Computed values

We ran MS-PBEl on ordered Zn0.25Hg0.75P2 (C2/m) (+1.5% biaxial strain in the (100) plane, other dimensions held) and found that its calculated band gap is 0.0 eV.

We ran LDA on MnPtCu2 (P4/mmm) and found that its elastic constant C12 is 162.1 GPa, its elastic constant C13 is 169.1 GPa, its elastic constant C33 is 254.7 GPa, its elastic constant C44 is 117.1 GPa, its largest spin moment on one atom is 3.711 μB and its magnetocrystalline anisotropy (positive for an easy axis) is -0.331 meV/atom.